{"formula": "a-InGaZnO4 (low density, 5.24 g/cc)", "case": "In atom (with a share of the trapped electrons; neighbours O at 2.16, 2.25, 2.30 and 2.39 Å; nearest metal In at 3.04 Å; 5.12 Å from the defect) at an O vacancy holding one H (charge -1; as H on metal; the missing O was bonded to 1 In, 1 Ga and 1 Zn; nearest metals Ga at 1.8 Å, Zn at 2.1 Å, In at 2.3 Å, Zn at 2.9 Å and Zn at 3.2 Å)", "xc": "LAK ΔSCF on r2SCAN geometries", "remark": "not checked against measurements; a learned potential made the glass; it may ionize in a larger cell; metals trap two of the electrons, and in HSE06 such forms are almost never as stable as charge +1; without the cell's charged background, about 0.2 eV higher per unit of positive charge", "In 3d BE shift vs. mean In BE of the defect-free film [eV]": -0.80}